With HSE06 at r2SCAN's lattice, we obtain for S on Si's site next to interstitial Ni in diamond cubic Si (Fd-3m) (charge 0, Cs symmetry) a bond length S-Ni (at the defect, 64-site cell, one k-point) of 2.171 Å.